{"compound": "Dy4VMn3BeB15", "space_group": "Pm", "system": "double counting: fixed, bands: r2scan, kelvin: 300", "method": "r2SCAN+DMFT at 300 K with a fixed double counting, paramagnetic, with an assumed rate for phonons", "paramagnetic-state electrical resistivity at 300 K from dynamical mean-field theory [μΩ-cm]": 352}